Simulation summary

DFT (LDA) gives Ta2W4Nb (space group R-3m) (remark: doubtful: it includes the strain energy of another functional's geometry) a heat of formation of -0.07 eV/atom. MACE-MPA-0 (machine-learned potential) predicts that ordered Mg0.25Cd0.25Hg0.25Zn0.25Se (space group Pm) has a heat of formation of -0.69 eV/atom. DFT-PBEsol gives Ti2TaZrN4 (space group I4/mmm) a heat of formation of -1.69 eV/atom. DFT (r2SCAN) predicts that RbZnSb (space group P6_3/mmc) has a heat of formation of -0.51 eV/atom. PET-OMAD-S (machine-learned potential) predicts that WRuN (space group P2/m) has a heat of formation of -0.10 eV/atom. PET-OMat-S (machine-learned potential) predicts that ScCoIr2B2 (space group Cccm) has a heat of formation of -0.60 eV/atom. SOGGA gives Sc4In2N (space group I4/mmm) a heat of formation of -0.86 eV/atom. WC predicts that KNa5H4F2 (space group Cm) (remark: doubtful: it includes the strain energy of another functional's geometry) has a heat of formation of -1.02 eV/atom. MACE-MPA-0 (machine-learned potential) gives Sc2HfNbGe2 (space group P-4m2) a heat of formation of -0.65 eV/atom. MACE-MPA-0 (machine-learned potential) predicts that Mn5Fe (space group P-62m) has a heat of formation of -0.03 eV/atom. DFT (r2SCAN) gives Ta3WN4 (space group P-6m2) a heat of formation of -1.02 eV/atom. DFT-PBEsol predicts that HgPdAu6 (space group I4/mmm) has a heat of formation of -0.05 eV/atom. DFT (r2SCAN) predicts that ZrRuFeGe (space group F-43m) has a heat of formation of -0.36 eV/atom. DFT (r2SCAN) predicts that Sn4AsI5 (space group C2/m) has a heat of formation of -0.49 eV/atom. AM05 gives CrAg5 (space group Cmmm) (remark: doubtful: it includes the strain energy of another functional's geometry) a heat of formation of 0.22 eV/atom. PET-OMat-S (machine-learned potential) gives Zr3Cu (space group P4/mmm) a heat of formation of -0.09 eV/atom. r2SCAN+rVV10 predicts that ordered In0.5Al0.5Sb0.125As0.875 (space group R3m) (remark: doubtful: it includes the strain energy of another functional's geometry) has a heat of formation of -0.40 eV/atom. BLYP gives LaZnGa (space group Imm2) (remark: doubtful: it includes the strain energy of another functional's geometry) a heat of formation of -0.50 eV/atom. TM gives In2GaBP3Sb (space group Amm2) (remark: doubtful: the cell isn't fully relaxed) a heat of formation of 0.00 eV/atom. rSCAN predicts that BaAg2P2 (space group I4/mmm) (remark: doubtful: it includes the strain energy of another functional's geometry) has a heat of formation of -0.51 eV/atom. hybrid DFT (HSE06) predicts that TaRhCo4 (space group F-43m) (remark: doubtful) has a heat of formation of -0.24 eV/atom. PET-OMat-S (machine-learned potential) gives ordered In0.2Al0.8Sb (space group Imm2) a heat of formation of -0.13 eV/atom. hybrid DFT (HSE06) predicts that Nb3Ni2 (space group I4/mmm) has a heat of formation of -0.06 eV/atom. DFT (LDA) predicts that AgBa2TlI6 (space group R3) (remark: doubtful: it includes the strain energy of another functional's geometry) has a heat of formation of -1.43 eV/atom. DFT (r2SCAN) predicts that LaPrPt10 (space group Immm) has a heat of formation of -0.84 eV/atom. vdW-DF3-opt1 predicts that Sr4Ir4TlCdSi2 (space group I4mm) has a heat of formation of -0.47 eV/atom. PET-OMAD-S (machine-learned potential) gives MoSi5C6 (space group P3m1) a heat of formation of -0.09 eV/atom. OFR2 predicts that MnCo3 (space group Pm-3m) (remark: doubtful) has a heat of formation of 0.07 eV/atom. DFT-PBEsol predicts that Li4CdN2 (space group R-3m) has a heat of formation of -0.33 eV/atom. vdW-DF-cx gives HgSnAsSb (space group I212121) (remark: doubtful: it includes the strain energy of another functional's geometry) a heat of formation of 0.05 eV/atom. DFT (r2SCAN) gives Mg4ZnS4Se (space group R3m) a heat of formation of -1.50 eV/atom. DFT-PBEsol predicts that Hf2Zr2N3 (space group I4/mmm) has a heat of formation of -1.67 eV/atom.